Simulation summary

palladium telluride (PdTe2) (space group P-3m1)
functional: GGA-PBEsol
density of states within about 0.4 eV of the Fermi level: 0.491 states/eV per atom

Ir2In3 (space group P-3m1)
functional: HSE
density of states within about 0.2 eV of the Fermi level: 0.505 states/eV per atom

intermetallic Y4Ag (space group I4/m), neutral native Y interstitial (Y_i), 25-atom cell, Ag-rich
functional: PET-OMAD-S (machine-learned potential)
formation energy: 2.2 eV

magnesium vanadium oxide (MgVO2) (space group I41/amd), substitutional Zr on the vanadium site (Zr_V), 1 in 8
functional: PBEsol+DMFT
largest lasting moment of a d shell in the paramagnet: 2.888 μB
largest instantaneous moment of a d shell: 2.966 μB